First-principles data

According to rev-vdW-DF2, atomic Cl adsorbed on Al-terminated Al3Ta(110) precovered with 8.6 C per nm² (1.4 nm² cell) (remark: the surface itself rearranges; the layer rearranges into a lower form than its reference; the layer has a lower arrangement that the search missed; may include a further rebuilding of the surface) has a smallest bond length between Cl of the adsorbate and Al of the surface of 2.32 angstrom.